Q: What does ωB97X-D3(BJ) give for gaseous SiCl2(NHMe2)⁻ (doublet, in loosely held pieces, anion of: dichloro(dimethylamine)silicon)?
A: The Hirshfeld charge q(Si) is -0.14 e, the least positive chlorine partial atomic charge (Hirshfeld) is -0.69 e, the Hirshfeld charge of the most positive chlorine atom is -0.27 e, the Hirshfeld atomic spin population of silicon is 0.80, the lowest Hirshfeld spin population (N_α − N_β) on one Cl atom is 0.00 and the maximum Hirshfeld spin population ρ_s(Cl) is 0.09.

Q: What does r2SCAN+rVV10//PBE0-D3(BJ) give for the gas-phase reaction ZnI2 → ZnI + I?
A: The ΔH_298K of reaction is 304.7 kJ/mol.

Q: What does rev-vdW-DF2 give for HCOOH_ad on the rhodium (111) facet already bearing Cp ligands at a surface density of 1.9 nm⁻² (1.57 nm² cell) (remark: this method missed its lab check on clean surfaces; an adsorbed state may be short-lived; the clean surface's cell may differ in width)?
A: The E_ads − E_ads(clean surface), positive if weaker is 0.08 eV.

Task: estimate the HISS + transition-state theory with r2SCAN prefactors result for oxygen vacancy (V_O) in low-density amorphous InGaZnO4 (ρ = 5.24 g/cm³) (168-atom sample no. 7) (remark: a learned potential made the glass; not checked against measurements; corrected for the glass's own relaxation; a lower path may be missing).
Answer: activation energy for defect diffusion (charge +2, 100–400 °C) 1.51 eV and log D_0 (base 10, D_0 in cm²/s) from the Arrhenius relation D = D_0 exp(-E_a/kT), q = +2, 100 to 400 °C -0.9

Q: What does r2SCAN + Landauer transport give for the F atom occupying a grain-boundary interstice in hcp Ru, asymmetric 70° boundary, (10 -6 -4 1)/(8 -6 -2 -9) (site ranked 57 of 79 from the most stable by a learned potential, 0.99 solute atoms per nm²) (remark: this method missed its lab check on pure metals' clean boundaries; it moved off that site as it relaxed)?
A: The impurity-induced excess boundary resistance (resistance × area) is 0.027 fΩ m², the RA product is 0.786 fΩ m², the electron reflection coefficient R (mean), (10 -6 -4 1) side incidence is 52.5 %, the electron reflection coefficient R (mean), (8 -6 -2 -9) side incidence is 58.2 % and the Landauer conductance per unit area is 0.7043 ×10¹⁵ S/m².

Q: What does transition-state theory on optB88-vdW//r2SCAN+rVV10 give for the reaction PH2(tBu) → PH(tBu)* + H* (PH2(tBu) = (tert-butyl)phosphine) on a-Al2O3 (7.2 OH/nm²) (1.11 nm² cell, gas at 10 Pa) (remark: r2SCAN+rVV10 missed its lab check on sticking probabilities; one patch of a glass that a learned potential made; the slab has a lower form; with estimated vibrations)?
A: The log k (base 10, k in s⁻¹) for the surface reaction from the adsorbed state at 250 °C is -9.9.

Task: estimate the r2SCAN+rVV10 result for a free-standing (110) film of 6 cation layers cut from tetragonal (P42/nmc) ZrO2 (indexed on a 3.6 × 3.6 × 5.2 Å cell, with 1 × (O replaced by 2 F) on each face per 26 Å² cell) (remark: not checked against measurements; it may have no barrier to the lower form; only metastable).
Answer: average Bader charge on the cations of cation plane 1, counting from the surface of higher vacuum energy 2.69 e, average Bader charge on the cations of cation plane 2, counting from the surface of higher vacuum energy 2.68 e, average Bader charge on the cations of cation plane 3, counting from the surface of higher vacuum energy 2.68 e, average Bader charge on the cations of cation plane 4, counting from the surface of higher vacuum energy 2.68 e, average Bader charge on the cations of cation plane 5, counting from the surface of higher vacuum energy 2.69 e and average Bader charge on the cations of cation plane 6, counting from the surface of higher vacuum energy 2.69 e

Task: estimate the optB88-vdW//rev-vdW-DF2 result for the reaction TiCpCl2* + Al(CH3)2Cl2* → Ti(CH3)CpCl2* + Al(CH3)Cl2* on Al-terminated Al3Ti(110) (remark: this method puts whole depositions too far uphill).
Answer: reaction energy E_rxn, non-interacting separate adsorbates 0.44 eV

Q: What does DFT (LDA) give for perovskite-phase BaTiO3 with 2 yttrium substituted for titanium and 1 oxygen vacancy for every 8 formula units (lowest arrangement found, stress-free, space group P1, pseudocubic axes a ≤ b ≤ c) (remark: the same calculation in PBEsol on the r2SCAN+rVV10 structure missed its lab check)?
A: The aa component of the electronic dielectric tensor is 5.22, the ion-clamped dielectric constant along b is 5.22 and the ε^∞_cc is 5.06.

Task: estimate the DFT-HSE06 result for Pt_{Ti} in rutile (TiO2).
Answer: most positive stable charge state 2 e

Q: What does B2GP-PLYP-D3(BJ)//ωB97X-D3(BJ) give for the gas-phase ion-pair formation e⁻ + Ti(CH2SiMe3)Cl3 → TiCl3⁻ + CH2SiMe3⁺ (rearranged) + e⁻ (remark: not checked against measurements)?
A: The thermodynamic threshold energy at 0 K is 7.04 eV.

Task: estimate the DFT-r2SCAN result for Pb_{Sn} in Zn2SnO4 in P4122 (remark: this charge state isn't settled).
Answer: r_min(Pb–O), charge state q = +1 2.11 angstrom and displacement of Pb from the lattice site in charge state +1 0.03 angstrom

Q: What does HSE06 on r2SCAN geometries give for an In atom (bonded to 5 O; 3.83 Å from the defect) at an O vacancy (charge +2; the missing O was bonded to 2 In and 1 Ga; nearest metals In at 2.0 Å, In at 2.2 Å, Ga at 2.3 Å, In at 3.6 Å and Zn at 3.8 Å) in a-In–Ga–Zn–O with cation ratio In:Ga:Zn = 10:1:1 (remark: such values missed their lab check, which had only other elements; a learned potential made the glass; includes a lasting rearrangement of the glass)?
A: The ¹¹⁵In NMR quadrupolar coupling parameter C_Q is 194 MHz.

Q: What does r2SCAN+rVV10 give for N dopant on the O site at the 180° (010) domain wall in orthorhombic Pca2_1 HfO2 (with the tetragonal pattern kept and the polar layers in register, charge -1, defect at (0.25, 0.75, 0.25) of the non-polar parent's cell, 3-fold O site, one defect per 53 Å² of wall, wall moving with oxygen staying in its cation tetrahedron) (remark: not checked against measurements; uncorrected for its images' field, which can attract the wall)?
A: The overall energy barrier for the domain wall to pass the defect, easier direction is 0.406 eV and the overall barrier to wall passage through the defect, higher-barrier direction is 0.407 eV.

Task: estimate the PBEsol on r2SCAN+rVV10 geometries result for a polar o-phase (Pca21) HfO2 (111) film with 5 layers of metal ions and vacuum on both sides (polar axis c, with 1 NH3 taken up on each face per 45 Å² cell) (remark: not checked against measurements; sensitive to the arrangement of H).
Answer: vacuum level offset ΔE_vac (positive polar face minus negative polar face) -1.77 eV

Task: estimate the B2GP-PLYP-D3(BJ)//ωB97X-D3(BJ) result for gas-phase F⁺ formation via e⁻ + CuF → Cu + F⁺ + 2e⁻ (remark: not checked against measurements).
Answer: thermodynamic threshold energy at 0 K 21.49 eV

Q: What does rev-vdW-DF2 on r2SCAN+rVV10 geometries give for one W atom on suspended single-layer 1H-MoTe2 containing one Mo vacancy (remark: not checked against measurements; a trap on the path costs more to leave; leaving the opening costs more)?
A: The energy barrier for passing through the monolayer from the landing site is 0.25 eV.

Q: What does r2SCAN on r2SCAN+rVV10 geometries give for a C atom (bonded to 3 H and O) of intact adsorbed MeOH on p(2×2) asymmetric-dimer reconstruction of clean Si(100) (coverage 0.85 per nm²)?
A: The Q_Bader of C (ground state) is 0.35 e.

Q: What does r2SCAN+rVV10 give for the etch step *AlCl2 + *Cl → AlCl3(g) (the Al is an adatom, and takes Cl from the terrace) on RuAl(110) surface carrying 6.0 Cl atoms per nm² on its terrace (1.00 nm² cell) (remark: its electronic state is in doubt; r2SCAN+rVV10's magnetism here may be an artefact)?
A: The Bader charge on the reacting Al atom in the transition state is 2.26 e and the Bader charge on the reacting Cl atom in the transition state is -0.80 e.

Task: estimate the transition-state theory on r2SCAN+rVV10 result for the reaction MoCl5 → MoCl4* + Cl* at a full inhibitor layer of isopropanol (bound by iPrOH → C3H7O* + ½ H2; 4.0 per nm²), less one molecule per cell, on clean W(110) surface (1.48 nm² cell, gas at 10 Pa) (remark: not checked against measurements; from a constrained structure, not a true saddle; other bonds change too; the inhibitors move aside, over an unknown barrier; with estimated vibrations).
Answer: log10(r_net / s⁻¹) per site at 250 °C, competing reactions neglected 4.1, log10(r_net / s⁻¹) per site at 400 °C, competing reactions neglected 4.1 and log10(r_net / s⁻¹) per site at 550 °C, competing reactions neglected 4.0

Q: What does rev-vdW-DF2 give for the elementary step CH2* + O* → CH* + OH* on Mo(111) (remark: not checked against measurements)?
A: The reaction energy E_rxn, non-interacting separate adsorbates is 0.12 eV.

Q: What does ωB97M-V/SMD//B3LYP-D4 with no outer waters give for [MoO2(C6H5O3)(OH)(H2O)](aq) (distorted octahedral, singlet, ligand bound by 1 carbonyl O and 1 phenolic O; ligand, in any protonation state: maltolate)?
A: The Wiberg bond order from Mo to the ligand's phenolic O is 0.56, the Wiberg bond order from Mo to the ligand's carbonyl O is 0.28, the Wiberg bond index for Mo–O(oxido) is 1.71, the Wiberg index W_Mo–OH is 0.78 and the Mo–O(water) Wiberg bond order is 0.15.

Q: What does ωB97M-V//ωB97X-D3(BJ) give for gaseous HfI2 (name: hafnium diiodide) (remark: not checked against measurements; spin-contaminated; probably a little low, as the bonds to iodine come out too short)?
A: The electron affinity at the fixed neutral geometry is 1.34 eV and the anion vertical electron detachment energy (VEDE) is 1.49 eV.

Q: What does HSE06-D3(BJ)//r2SCAN+rVV10 give for the reaction Si-H* + MoCl5 → Si-Cl* + MoHCl4 on α-cristobalite SiO2(101) with 4.9 Si-H per nm² (1.63 nm² cell) (remark: r2SCAN+rVV10 missed its lab check on barriers)?
A: The activation barrier relative to the adsorbed state is 0.77 eV and the transition-state energy relative to the separated reactants is 0.13 eV.

Q: What does PBEsol ΔSCF on r2SCAN geometries give for N on Se's site next to N on Se's site in 2H-WSe2 in P63/mmc (2H polytype, at the measured lattice, charge 0, atom: Se with 3 W at 2.54 to 2.58 Å and 2 N at 3.21 to 3.22 Å, 3.2 Å from the defect) (remark: such values missed their lab check, which had only other elements)?
A: The binding-energy shift of the Se 3d photoemission peak from its position in the defect-free material is -0.23 eV.

Task: estimate the PBEsol ΔSCF on r2SCAN+rVV10 geometries result for a surface Al atom (bonded to 8 Al, and to F of the adsorbate; 0.2 Å above the adsorbate-free surface's top heavy atom; one of 2 alike) beside the adsorbed product of the step MoF6 → MoF5* + F* on clean Al(111) surface (coverage 0.91 per nm²) (remark: its lab check passed, but had no case like this; the product may have lower forms).
Answer: Al 2p3/2 core-electron binding energy (CEBE) from E_F on a scale anchored to one measured line 73.16 eV and Al 2p3/2 chemical shift referenced to the substrate's own Al 2p3/2 line 0.52 eV

Task: estimate the r2SCAN+rVV10 result for a neutral C atom on N's site in H-terminated GaN(0001)-(2×2) with N adatoms (1.05 nm² cell) (remark: the polar slab has an unscreened field).
Answer: Bader charge of the C atom (in the second atomic layer) -1.39 e, Bader charge of the C atom (in the fourth atomic layer) -1.48 e and Bader charge of the C atom (in the sixth atomic layer) -1.49 e

Q: What does DFT-r2SCAN give for O-deficient site (V_O) with added S close to the a-Al2O3/a-InGaZnO4 interface (2.0 Å into the amorphous Al2O3 from interface 1) (remark: one site in one model; one charge is only metastable; the same calculation in HSE06 missed its lab check)?
A: The E_t − E_v (+2/+1), a-InGaZnO4 is 1.94 eV.

Task: estimate the r2SCAN-D4//PBE0-D3(BJ) result for the gas-phase reaction Pt(EtCp)Me3 → Pt(EtCp)Me2 + Me (remark: not checked against measurements).
Answer: DH_298 (bond dissociation enthalpy) 200.6 kJ/mol

Q: What does scalar-relativistic CCSD(T) give for the isolated neutral Mg–Zn diatomic system (lowest electronic state found, relative to the separate atoms) (remark: not checked against measurements)?
A: The V(r = 3 Å) is 0.096 eV.

Task: estimate the DFT-r2SCAN result for Ti-doped In2O3 (Ia-3, 9.5×10²⁰ cm⁻³, 3.12% of In sites substituted) (periodic array of neutral dopants, site beside 6 O, at the undoped r2SCAN lattice, site symmetry 2) (remark: not checked against measurements; another form is close in energy, and other methods may prefer it).
Answer: spin-orbit-induced change in the band-filling energy E_F − E_c of the undoped host at equivalent rigid-band electron doping -0.001 eV

Task: estimate the harmonic transition-state theory on optB88-vdW//rev-vdW-DF2 result for the reaction Cu(hfac)(vtms)* → Cu(hfac)* + vtms* on Al-terminated θ-CuAl2(001) (hfac: hexafluoroacetylacetonate, vtms: vinyltrimethylsilane, SiC5H12) (remark: the same calculation in rev-vdW-DF2 missed its lab check on barriers; it probably has a faster way to split; only an estimate, as no saddle converged).
Answer: log10 of the rate constant of the forward reaction in s⁻¹ at 200 °C 3.7, log10 of the rate constant of the forward reaction in s⁻¹ at 300 °C 5.5, log10 of the rate constant of the forward reaction in s⁻¹ at 400 °C 6.8, log10 of the backward rate constant in site⁻¹ s⁻¹ at 300 °C and unit coverages -2.8 and log10 γ at 300 °C, γ = reaction probability per gas-surface collision 0.0